CaPd4Ga2Al (space group R-3m), neutral Al-on-Ga antisite, 32-atom cell by PBEsol => density of states N(E) averaged over approximately E_F ± 0.4 eV 0.331 states/eV per atom
Cs2RuCl2Br4 (space group I4/mmm), neutral Ru vacancy (V(Ru)), 36-atom host supercell by PBEsol => density of states N(E) averaged over approximately E_F ± 0.4 eV 0.514 states/eV per atom, near-E_F spin polarization -61.97 %, net μ_spin per cell 6 μ_B, maximum site-projected spin moment 1.311 μ_B
Ca2PtAl3 (space group R-3m), neutral interstitial C atom (C(i)), 24-atom host supercell by rev-vdW-DF2 => density of states N(E) averaged over approximately E_F ± 0.4 eV 0.446 states/eV per atom
Sc3O (space group P6_3/mcm), neutral interstitial C atom (C(i)), 24-atom host supercell by r2SCAN => density of states N(E) averaged over approximately E_F ± 0.4 eV 0.963 states/eV per atom
α-titanium by r2SCAN => density of states N(E) averaged over approximately E_F ± 0.4 eV 1.163 states/eV per atom
Nb3MoAs6 (space group Cm) by r2SCAN => density of states N(E) averaged over approximately E_F ± 0.4 eV 0.428 states/eV per atom, alloy formation enthalpy from the C2/m parent compounds Mo2As3 and Nb2As3 -8.827 meV per atom
YSc2Pd4In (space group R-3m), neutral Y-on-In antisite, 32-atom cell by rev-vdW-DF2 => density of states N(E) averaged over approximately E_F ± 0.4 eV 0.618 states/eV per atom
Ti5AlSb2 (space group I4/mcm) by vdW-DF-cx => density of states N(E) averaged over approximately E_F ± 0.4 eV 0.949 states/eV per atom
U2RuGa8 (space group P4/mmm), In-for-Ga substitution (In(Ga)) (site 2 of 3), 12.5% In doping by LDA (remark: not the ground state) => density of states N(E) averaged over approximately E_F ± 0.4 eV 1.259 states/eV per atom, near-E_F spin polarization 4.58 %, net μ_spin per cell 0.270 μ_B, maximum site-projected spin moment 0.703 μ_B
Pt3GaO8 (space group R-3m) by HSE03 => density of states N(E) averaged over approximately E_F ± 0.4 eV 0.520 states/eV per atom
Co3Ag2 (space group P3m1), Ni-for-Co substitution (Ni(Co)) (site 5 of 6), 16.7% Ni doping by HSE06 (remark: doubtful: the run may have ended in a false, metastable or unconverged electronic or spin state) => density of states N(E) averaged over approximately E_F ± 0.4 eV 0.272 states/eV per atom, near-E_F spin polarization -19.93 %
Ag9Ga2Sn (space group P4/mmm), Cd-for-Ag substitution (Cd(Ag)) (site 2 of 4), substituted fraction x = 1/18 by r2SCAN (remark: doubtful) => density of states N(E) averaged over approximately E_F ± 0.4 eV 0.289 states/eV per atom
TaW3S7Se (space group Cm), neutral S vacancy (V(S)) (site 2 of 7), 24-atom host supercell by r2SCAN+D3(BJ) => density of states N(E) averaged over approximately E_F ± 0.4 eV 0.285 states/eV per atom
Mg5Y3 (space group Cmmm) by PBEsol => density of states N(E) averaged over approximately E_F ± 0.4 eV 0.845 states/eV per atom
ScNiSn (space group P-62m) by r2SCAN => density of states N(E) averaged over approximately E_F ± 0.4 eV 0.367 states/eV per atom
Fe2Ni7 (space group P-31m), neutral Fe vacancy (V(Fe)), 27-atom host supercell by HSE06 => density of states N(E) averaged over approximately E_F ± 0.4 eV 0.282 states/eV per atom, near-E_F spin polarization -42.90 %, maximum site-projected spin moment 3.422 μ_B
Zr4PtGa3 (space group Pmm2) by r2SCAN => density of states N(E) averaged over approximately E_F ± 0.4 eV 0.624 states/eV per atom
BaRh3B2 (space group P6/mmm) by HISS => density of states N(E) averaged over approximately E_F ± 0.4 eV 0.181 states/eV per atom
MnGaGe (space group P4/nmm), vanadium-for-Ga substitution, substituted fraction x = 1/8 by r2SCAN+rVV10 (remark: doubtful) => density of states N(E) averaged over approximately E_F ± 0.4 eV 0.411 states/eV per atom, near-E_F spin polarization -16.35 %, net μ_spin per cell 23.45 μ_B, maximum site-projected spin moment 3.461 μ_B
Zr2CoNiSb2 (space group Fdd2), Rh substituting for Co, 1 in 4 by HSE12s => density of states N(E) averaged over approximately E_F ± 0.4 eV 0.341 states/eV per atom
InB3P2As2 (space group Amm2), Cd-for-In substitution (Cd(In)), 25% Cd doping by PBEsol+D3(BJ) => density of states N(E) averaged over approximately E_F ± 0.4 eV 0.093 states/eV per atom
delta-AuSn (space group P6_3/mmc), Si-for-Sn substitution (Si(Sn)), 12.5% Si doping by SCAN => density of states N(E) averaged over approximately E_F ± 0.4 eV 0.349 states/eV per atom
hexagonal palladium silicide, Mn-for-Si substitution (Mn(Si)) (site 1 of 2), 5.56% Mn doping by MS-PBEl => density of states N(E) averaged over approximately E_F ± 0.4 eV 0.262 states/eV per atom, near-E_F spin polarization 3.43 %, net μ_spin per cell 4.747 μ_B, maximum site-projected spin moment 4.154 μ_B
Ba2Mg3AlGe4 (space group P-4m2) by HSE06 => density of states N(E) averaged over approximately E_F ± 0.4 eV 0.140 states/eV per atom